DFT results

| Compound | Space group | Case | Functional | Remark | Result |
|---|---|---|---|---|---|
| hexagonal-diamond Ge | P6_3/mmc | +3% shear strain between [1-100] and [0001] | PBEsol+SOC | - | strain energy per atom 2.386 meV/atom; shearing stress 1.102 GPa |
| orthorhombic KNbO3 | - | -0.75% biaxial strain in the (100) plane | r2SCAN meta-GGA | doubtful: it includes the strain energy of another functional's geometry | strain energy per atom 3.316 meV/atom |
| Nb1 O6 Sr2 Ti1 | P4/mmm | +3% biaxial strain in the (110) plane | PET-OMAD-S (machine-learned potential) | - | strain energy per atom 21.54 meV/atom; mean in-plane normal stress in the tension-positive convention 8.836 GPa |
| delafossite CuAlO2 | R-3m | +1.2% biaxial strain in the (0001) plane | rigid-ion Morse (force field) | - | strain energy per atom 3.330 meV/atom; mean in-plane normal stress in the tension-positive convention 4.407 GPa |
| C3 Si2 | I-4m2 | +2.4% uniaxial strain along [001] | GFN1-xTB (tight binding) | - | strain energy per atom 5.683 meV/atom; uniaxial stress (tension positive) 7.710 GPa |
| ZrNbC2 | R-3m | -1.5% uniaxial strain along [0001] | optB88-vdW | doubtful: it includes the strain energy of another functional's geometry | strain energy per atom 4.923 meV/atom |
| InBN2 | P-4m2 | +1.5% uniaxial strain along [110] | GGA-PBE | - | strain energy per atom 1.526 meV/atom; uniaxial stress (tension positive) 3.146 GPa |
| CuPt-ordered In0.5Ga0.5Sb | R3m | -2% biaxial strain in the (11-20) plane | PET-OMat-S (machine-learned potential) | - | strain energy per atom 6.591 meV/atom; mean in-plane normal stress in the tension-positive convention -1.629 GPa |
| ordered Na0.8Li0.2Br | I4/mmm | -1% uniaxial strain along [001] | GGA-PBE | - | strain energy per atom 0.297 meV/atom; uniaxial stress (tension positive) -0.368 GPa |
| C3 Hf1 Ta2 | I4/mmm | -0.8% uniaxial strain along [100] | MACE-MPA-0 (machine-learned potential) | - | strain energy per atom 1.288 meV/atom; uniaxial stress (tension positive) -4.452 GPa |
| Ru3PtNi3Ge4 | P3m1 | -2.25% biaxial strain in the (0001) plane, other dimensions held | MACE-MPA-0 (machine-learned potential) | - | strain energy per atom 23.65 meV/atom; mean in-plane normal stress in the tension-positive convention -12.60 GPa |
| marcasite-type RuSb2 | - | +2% biaxial strain in the (001) plane | rev-vdW-DF2 | - | strain energy per atom 15.31 meV/atom; mean in-plane normal stress in the tension-positive convention 5.281 GPa |
| La1 Lu1 O7 Si2 | C2 | +4.5% shear strain between [100] and [010] | r2SCAN meta-GGA | - | strain energy per atom 4.024 meV/atom; shearing stress 2.150 GPa |
| orthorhombic tridymite (SiO2) | C2221 | +1.5% uniaxial strain along [100], other dimensions held | PBEsol+D3 | - | strain energy per atom 0.549 meV/atom; uniaxial stress (tension positive) 0.897 GPa |
| MgPb2S2Se | Immm | -3.6% biaxial strain in the (001) plane | DFT-LDA | - | strain energy per atom 24.64 meV/atom; mean in-plane normal stress in the tension-positive convention -4.912 GPa |
| Al3 Cd2 In1 O8 | Cm | +4.5% biaxial strain in the (001) plane, other dimensions held | MACE-MPA-0 (machine-learned potential) | - | strain energy per atom 47.30 meV/atom; mean in-plane normal stress in the tension-positive convention 12.86 GPa |
| demicheleite-(Br) (BiSBr) | Pnma | -4.5% biaxial strain in the (100) plane, other dimensions held | PBE+D3 | - | strain energy per atom 32.52 meV/atom; mean in-plane normal stress in the tension-positive convention -4.753 GPa |
| Ba2ZrTiO6 | P4/mmm | +1.6% uniaxial strain along [110], other dimensions held | SevenNet-l3i5 (machine-learned potential) | - | strain energy per atom 3.085 meV/atom; uniaxial stress (tension positive) 4.257 GPa |
| pyrochlore AgTaO3 | - | +2.4% biaxial strain in the (110) plane | r2SCAN meta-GGA | doubtful | strain energy per atom 13.19 meV/atom |
| O8 Ta3 V1 | P2/m | -1% biaxial strain in the (001) plane | GGA-PBE | doubtful | strain energy per atom 1.818 meV/atom |
| Hg6 Se1 Te5 | P3m1 | +1.2% shear strain between [1-100] and [0001] | DFT-LDA | - | strain energy per atom 0.184 meV/atom; shearing stress 0.149 GPa |
| MoP | P-6m2 | +2.4% biaxial strain in the (0001) plane, other dimensions held | SevenNet-l3i5 (machine-learned potential) | - | strain energy per atom 21.34 meV/atom; mean in-plane normal stress in the tension-positive convention 9.237 GPa |
| Cr3 O12 W1 | Pm | +3.6% biaxial strain in the (001) plane | rev-vdW-DF2 | - | strain energy per atom 8.402 meV/atom; mean in-plane normal stress in the tension-positive convention 3.195 GPa |
| Cd2SSe | P-4m2 | +3% biaxial strain in the (001) plane, other dimensions held | GGA-PBEsol | - | strain energy per atom 15.30 meV/atom; mean in-plane normal stress in the tension-positive convention 3.150 GPa |